Computed values

With DFT-r2SCAN, we obtain for Zr₃Pb [I4̄] an average energy of a set of vacancies of 2.03 eV.
With DFT-r2SCAN, we obtain for B2 ScPt [Pm-3m] an average energy of a set of vacancies of 0.94 eV.
Calculations on Y₁₁Ni₄Zn₉ [Cmmm] with DFT-r2SCAN yield an average energy of a set of vacancies of 0.89 eV.
With DFT-r2SCAN, we obtain for beta-USi₂ an average energy of a set of vacancies of 1.09 eV.